## NaHf3Zr6Al6C12Bi2 in P-3m1
r2SCAN results
magnetic moment per atom: 0.00 μB/atom